{"formula": "molybdenum(III) chloride", "sg": "P-31c", "case": "calculated at 300 K", "xc": "r2SCAN+U+rVV10", "phononic part of the thermal conductivity for heat flow along the crystallographic a axis [W/(m K)]": 4.7, "LTC along the b-axis [W/(m K)]": 4.7, "lattice thermal conductivity κ_l in the c direction [W/(m K)]": 0.83}
{"formula": "manganese metagermanate ilmenite", "case": "calculated at 600 K", "xc": "r2SCAN+U", "phononic part of the thermal conductivity for heat flow along the crystallographic a axis [W/(m K)]": 5.7, "LTC along the b-axis [W/(m K)]": 5.7, "lattice thermal conductivity κ_l in the c direction [W/(m K)]": 4.0}
{"formula": "strontium vanadium oxide SrV₄O₉", "sg": "P4/n", "case": "calculated at 300 K", "xc": "r2SCAN+U", "phononic part of the thermal conductivity for heat flow along the crystallographic a axis [W/(m K)]": 8.9, "LTC along the b-axis [W/(m K)]": 8.9, "lattice thermal conductivity κ_l in the c direction [W/(m K)]": 3.5}
{"formula": "InGa3As4", "sg": "P-43m", "case": "at 600 K", "xc": "r2SCAN+rVV10", "lattice thermal conductivity κ_L [W/(m K)]": 11, "lattice thermal conductivity without isotope scattering [W/(m K)]": 11, "lattice thermal conductivity including grain-boundary scattering (100 nm grains) [W/(m K)]": 5.6, "lattice thermal diffusivity [mm²/s]": 6.3, "volumetric specific heat at constant volume [MJ/(m³ K)]": 1.71, "heat-capacity-weighted phonon–phonon linewidth in per cent of frequency": 1.6}
{"formula": "BaB₂C₂", "sg": "I4/mcm", "case": "calculated at 600 K", "xc": "r²SCAN", "phononic part of the thermal conductivity for heat flow along the crystallographic a axis [W/(m K)]": 22, "LTC along the b-axis [W/(m K)]": 22, "lattice thermal conductivity κ_l in the c direction [W/(m K)]": 6.8}
{"formula": "zirconium ruthenium iodide ZrRuI₆", "sg": "P31m", "case": "calculated at 300 K", "xc": "r2SCAN+rVV10", "phononic part of the thermal conductivity for heat flow along the crystallographic a axis [W/(m K)]": 0.51, "LTC along the b-axis [W/(m K)]": 0.51, "lattice thermal conductivity κ_l in the c direction [W/(m K)]": 3.3}
{"formula": "LiYSiO₄", "sg": "P2₁/c", "case": "calculated at 300 K", "xc": "r²SCAN", "phononic part of the thermal conductivity for heat flow along the crystallographic a axis [W/(m K)]": 8.0, "LTC along the b-axis [W/(m K)]": 6.9, "lattice thermal conductivity κ_l in the c direction [W/(m K)]": 5.9}
{"formula": "Sn₂GeSi", "sg": "I-42d", "case": "calculated at 600 K", "xc": "r²SCAN", "phononic part of the thermal conductivity for heat flow along the crystallographic a axis [W/(m K)]": 26, "LTC along the b-axis [W/(m K)]": 26, "lattice thermal conductivity κ_l in the c direction [W/(m K)]": 24}
{"formula": "calcium cobalt oxide Ca₂Co₃O₈", "sg": "P-1", "case": "calculated at 300 K", "xc": "r2SCAN+U", "lattice thermal conductivity κ_L [W/(m K)]": 18, "lattice thermal conductivity without isotope scattering [W/(m K)]": 18, "lattice thermal conductivity including grain-boundary scattering (100 nm grains) [W/(m K)]": 10, "lattice thermal diffusivity [mm²/s]": 6.5, "volumetric specific heat at constant volume [MJ/(m³ K)]": 2.69, "heat-capacity-weighted phonon–phonon linewidth in per cent of frequency": 0.74}
{"formula": "potassium neptunium nitride KNpN₂", "sg": "C2/m", "case": "calculated at 600 K", "xc": "r²SCAN", "phononic part of the thermal conductivity for heat flow along the crystallographic a axis [W/(m K)]": 6.4, "LTC along the b-axis [W/(m K)]": 4.3, "lattice thermal conductivity κ_l in the c direction [W/(m K)]": 2.2}
{"formula": "olivine-type Mg₂GeSe₄", "case": "calculated at 600 K", "xc": "r²SCAN", "phononic part of the thermal conductivity for heat flow along the crystallographic a axis [W/(m K)]": 1.0, "LTC along the b-axis [W/(m K)]": 1.4, "lattice thermal conductivity κ_l in the c direction [W/(m K)]": 1.9}
{"formula": "BaZn₂(AsO₄)₂", "sg": "R-3", "case": "calculated at 600 K", "xc": "r²SCAN", "phononic part of the thermal conductivity for heat flow along the crystallographic a axis [W/(m K)]": 1.5, "LTC along the b-axis [W/(m K)]": 1.5, "lattice thermal conductivity κ_l in the c direction [W/(m K)]": 0.93}
{"formula": "silver palladium sulfide AgPd₂S₃", "sg": "P-3m1", "case": "calculated at 300 K", "xc": "r²SCAN", "lattice thermal conductivity κ_L [W/(m K)]": 1.7, "lattice thermal conductivity without isotope scattering [W/(m K)]": 1.7, "lattice thermal conductivity including grain-boundary scattering (100 nm grains) [W/(m K)]": 1.4, "lattice thermal diffusivity [mm²/s]": 0.83, "volumetric specific heat at constant volume [MJ/(m³ K)]": 2.05, "heat-capacity-weighted phonon–phonon linewidth in per cent of frequency": 2.2}
{"formula": "CdSnSbP", "sg": "I2₁2₁2₁", "case": "calculated at 300 K", "xc": "r2SCAN+rVV10", "phononic part of the thermal conductivity for heat flow along the crystallographic a axis [W/(m K)]": 5.4, "LTC along the b-axis [W/(m K)]": 6.5, "lattice thermal conductivity κ_l in the c direction [W/(m K)]": 5.1}
{"formula": "cerium hafnium oxide CeHf₃O₈", "sg": "P-1", "case": "calculated at 300 K", "xc": "r²SCAN", "phononic part of the thermal conductivity for heat flow along the crystallographic a axis [W/(m K)]": 3.4, "LTC along the b-axis [W/(m K)]": 3.6, "lattice thermal conductivity κ_l in the c direction [W/(m K)]": 3.0}
{"formula": "GaTiSbO6", "sg": "P42nm", "case": "at 300 K", "xc": "r²SCAN", "phononic part of the thermal conductivity for heat flow along the crystallographic a axis [W/(m K)]": 13, "LTC along the b-axis [W/(m K)]": 13, "lattice thermal conductivity κ_l in the c direction [W/(m K)]": 14}
{"formula": "NaCl-type strontium monosulfide", "case": "calculated at 600 K", "xc": "r2SCAN+rVV10", "lattice thermal conductivity κ_L [W/(m K)]": 6.3, "lattice thermal conductivity without isotope scattering [W/(m K)]": 6.3, "lattice thermal conductivity including grain-boundary scattering (100 nm grains) [W/(m K)]": 3.8, "lattice thermal diffusivity [mm²/s]": 4.2, "volumetric specific heat at constant volume [MJ/(m³ K)]": 1.50, "heat-capacity-weighted phonon–phonon linewidth in per cent of frequency": 2.5}
{"formula": "scandium tungsten oxide Sc₂WO₆", "sg": "P321", "case": "calculated at 600 K", "xc": "r²SCAN", "phononic part of the thermal conductivity for heat flow along the crystallographic a axis [W/(m K)]": 2.5, "LTC along the b-axis [W/(m K)]": 2.5, "lattice thermal conductivity κ_l in the c direction [W/(m K)]": 2.4}
{"formula": "PdBr2", "sg": "C2/c", "case": "at 600 K", "xc": "r2SCAN+rVV10", "phononic part of the thermal conductivity for heat flow along the crystallographic a axis [W/(m K)]": 0.38, "LTC along the b-axis [W/(m K)]": 0.33, "lattice thermal conductivity κ_l in the c direction [W/(m K)]": 1.8}
{"formula": "diterbium trisulfide", "sg": "Pnma", "case": "calculated at 600 K", "xc": "r²SCAN", "lattice thermal conductivity κ_L [W/(m K)]": 1.8, "lattice thermal conductivity without isotope scattering [W/(m K)]": 1.8, "lattice thermal conductivity including grain-boundary scattering (100 nm grains) [W/(m K)]": 1.5, "lattice thermal diffusivity [mm²/s]": 0.95, "volumetric specific heat at constant volume [MJ/(m³ K)]": 1.86, "heat-capacity-weighted phonon–phonon linewidth in per cent of frequency": 3.9}
{"formula": "dicalcium lead tetraoxide", "sg": "Pbam", "case": "calculated at 300 K", "xc": "r²SCAN", "phononic part of the thermal conductivity for heat flow along the crystallographic a axis [W/(m K)]": 6.0, "LTC along the b-axis [W/(m K)]": 6.1, "lattice thermal conductivity κ_l in the c direction [W/(m K)]": 12}
{"formula": "BiPdSbO₆", "sg": "P-31c", "case": "calculated at 600 K", "xc": "r²SCAN", "phononic part of the thermal conductivity for heat flow along the crystallographic a axis [W/(m K)]": 4.0, "LTC along the b-axis [W/(m K)]": 4.0, "lattice thermal conductivity κ_l in the c direction [W/(m K)]": 2.9}
{"formula": "ZnInPS", "sg": "R3m", "case": "at 300 K", "xc": "r²SCAN", "lattice thermal conductivity κ_L [W/(m K)]": 13, "lattice thermal conductivity without isotope scattering [W/(m K)]": 13, "lattice thermal conductivity including grain-boundary scattering (100 nm grains) [W/(m K)]": 5.5, "lattice thermal diffusivity [mm²/s]": 8.1, "volumetric specific heat at constant volume [MJ/(m³ K)]": 1.64, "heat-capacity-weighted phonon–phonon linewidth in per cent of frequency": 2.0}
{"formula": "Sr₃SiP₄", "sg": "Pnma", "case": "calculated at 300 K", "xc": "r²SCAN", "lattice thermal conductivity κ_L [W/(m K)]": 1.8, "lattice thermal conductivity without isotope scattering [W/(m K)]": 1.8, "lattice thermal conductivity including grain-boundary scattering (100 nm grains) [W/(m K)]": 1.3, "lattice thermal diffusivity [mm²/s]": 1.2, "volumetric specific heat at constant volume [MJ/(m³ K)]": 1.53, "heat-capacity-weighted phonon–phonon linewidth in per cent of frequency": 1.9}
{"formula": "thulium pyrosilicate", "sg": "C2/m", "case": "calculated at 300 K", "xc": "r²SCAN", "phononic part of the thermal conductivity for heat flow along the crystallographic a axis [W/(m K)]": 11, "LTC along the b-axis [W/(m K)]": 6.8, "lattice thermal conductivity κ_l in the c direction [W/(m K)]": 9.1}
{"formula": "lithium strontium hexafluoroaluminate", "sg": "P-31c", "case": "calculated at 300 K", "measured": "thermal conductivity = 3.3 W/(m K) (trigonal, 300 K)", "xc": "r²SCAN", "lattice thermal conductivity κ_L [W/(m K)]": 2.4, "lattice thermal conductivity without isotope scattering [W/(m K)]": 2.4, "lattice thermal conductivity including grain-boundary scattering (100 nm grains) [W/(m K)]": 2.0, "lattice thermal diffusivity [mm²/s]": 0.90, "volumetric specific heat at constant volume [MJ/(m³ K)]": 2.65, "heat-capacity-weighted phonon–phonon linewidth in per cent of frequency": 6.2}
{"formula": "Sr₂NiTeO₆", "sg": "P2₁/c", "case": "calculated at 300 K", "xc": "r2SCAN+U", "lattice thermal conductivity κ_L [W/(m K)]": 2.3, "lattice thermal conductivity without isotope scattering [W/(m K)]": 2.3, "lattice thermal conductivity including grain-boundary scattering (100 nm grains) [W/(m K)]": 2.0, "lattice thermal diffusivity [mm²/s]": 0.87, "volumetric specific heat at constant volume [MJ/(m³ K)]": 2.66, "heat-capacity-weighted phonon–phonon linewidth in per cent of frequency": 3.0}
{"formula": "CaGa2As2", "sg": "P63/mmc", "case": "at 300 K", "xc": "r²SCAN", "phononic part of the thermal conductivity for heat flow along the crystallographic a axis [W/(m K)]": 8.0, "LTC along the b-axis [W/(m K)]": 8.0, "lattice thermal conductivity κ_l in the c direction [W/(m K)]": 5.9}
{"formula": "cesium samarium sulfide CsSmS₂", "sg": "R-3m", "case": "calculated at 300 K", "xc": "r2SCAN+rVV10", "lattice thermal conductivity κ_L [W/(m K)]": 3.6, "lattice thermal conductivity without isotope scattering [W/(m K)]": 3.7, "lattice thermal conductivity including grain-boundary scattering (100 nm grains) [W/(m K)]": 2.6, "lattice thermal diffusivity [mm²/s]": 2.7, "volumetric specific heat at constant volume [MJ/(m³ K)]": 1.31, "heat-capacity-weighted phonon–phonon linewidth in per cent of frequency": 1.7}
{"formula": "CuMn(PO4)2", "sg": "P21/m", "case": "at 300 K", "xc": "r2SCAN+U", "lattice thermal conductivity κ_L [W/(m K)]": 3.2, "lattice thermal conductivity without isotope scattering [W/(m K)]": 3.2, "lattice thermal conductivity including grain-boundary scattering (100 nm grains) [W/(m K)]": 2.6, "lattice thermal diffusivity [mm²/s]": 1.4, "volumetric specific heat at constant volume [MJ/(m³ K)]": 2.24, "heat-capacity-weighted phonon–phonon linewidth in per cent of frequency": 2.7}
{"formula": "bismuth diselenide", "sg": "C2/m", "case": "calculated at 300 K", "xc": "r2SCAN+rVV10", "lattice thermal conductivity κ_L [W/(m K)]": 1.2, "lattice thermal conductivity without isotope scattering [W/(m K)]": 1.2, "lattice thermal conductivity including grain-boundary scattering (100 nm grains) [W/(m K)]": 0.93, "lattice thermal diffusivity [mm²/s]": 0.83, "volumetric specific heat at constant volume [MJ/(m³ K)]": 1.45, "heat-capacity-weighted phonon–phonon linewidth in per cent of frequency": 3.7}
{"formula": "strontium ruthenium oxide SrRu₂O₆", "sg": "P6₃/mcm", "case": "calculated at 600 K", "xc": "r²SCAN", "phononic part of the thermal conductivity for heat flow along the crystallographic a axis [W/(m K)]": 4.4, "LTC along the b-axis [W/(m K)]": 4.4, "lattice thermal conductivity κ_l in the c direction [W/(m K)]": 2.3}